DFT results

Calculations on N on the O site complexed with Zr on the La site in hexagonal La₂O₃ (charge +3, spin 1/2, on the O site with 4 La at a mean 2.39 Å, about C1 symmetry, nucleus: Zr with 5 O at 2.08 to 2.17 Å and 1 N at 2.25 Å, part of the defect, 2.25 Å from the atom with the most spin) with r2SCAN on HSE06 geometries (remark: the isotropic part is numerically unsure by about 3 MHz; the isotropic part lacks core polarization; in a test radical the isotropic part was over 25% off the all-electron value) yield a ⁹¹Zr isotropic hyperfine coupling constant of 3.98 MHz.
Calculations on C on the O site complexed with Ca on the Zr site in monoclinic ZrO₂ [#14] (charge -1, spin 1/2, on the O site with 3 Zr at a mean 2.09 Å, about C1 symmetry, nucleus: Zr with 7 O at 2.05 to 2.27 Å, 3.13 Å from the atom with the most spin) with PBEsol on HSE06 geometries (remark: the isotropic part is numerically unsure by about 3 MHz; the isotropic part lacks core polarization) yield a ⁹¹Zr isotropic hyperfine coupling constant of -18.3 MHz.